Within HSEsol, the (010) surface plane of BrLiO2Po [P21/m, no. 11] (4.1-Å-thick slab) is found to have an E_vac − E_VBM of 7.49 eV. Within r²SCAN+SOC, a 2D form of ordered In2SSe1.5Te0.5 (remark: doubtful) is found to have an E_vac − E_VBM of 6.03 eV. Within HSE06 hybrid DFT, the (11-20) surface plane of As2MgO6 [P-31m, no. 162] (9.6-Å-thick slab) is found to have an E_vac − E_VBM of 8.90 eV. Within DFT-LDA, the (110) surface plane of AgHS [Ama2, no. 40] (6.5-Å-thick slab) is found to have an E_vac − E_VBM of 5.61 eV. Within optPBE-vdW, the (100) surface plane of AsMnO8Y2 [I-4m2, no. 119] (10.6-Å-thick slab) is found to have an E_vac − E_VBM of 5.90 eV. The (010) surface plane of potassium thallium bromide (K2TlBr3) [Immm, no. 71] (9.8-Å-thick slab) was studied in HSE06 hybrid DFT, where its E_vac − E_VBM equals 6.21 eV. A (110)-cut slab of CFLaN2 (thickness ≈ 13 Å, indices referred to the ordered cell, Cl substituted for the outermost F) was studied in DFT (PBEsol), where its E_vac − E_VBM equals 6.24 eV. Within HSE06 hybrid DFT, the (100) surface plane of FNbO3Rb2 [I4mm, no. 107] (6.0-Å-thick slab) is found to have an E_vac − E_VBM of 4.96 eV.